Computed values

Crystal; Space group; Case; Method; Result
Co2NiSi6; Immm; (100) surface, 5.6 Å film; MACE-MPA-0 (machine-learned potential); surface energy 1.48 J/m²
CuPt-ordered GaAs₀.₅Sb₀.₅(112̄0) slab; -; 6.3-Å-thick slab; DFT (r2SCAN); electron affinity 4.77 eV
C₂Na₂Pd(112̄0) slab; #164; 6.7-Å-thick slab; DFT-PBEsol; surface energy 0.46 J/m²
Ge₃SiSn₂(112̄0) slab; #156; 6.3 Å slab, dangling bonds saturated with H; DFT (r2SCAN); computed smallest direct gap 1.657 eV